{"compound": "TiRh2", "space_group": "Cmmm", "system": "+0.5% biaxial strain in the (001) plane", "method": "hybrid DFT (HSE06)", "theoretical band gap [eV]": 0.00}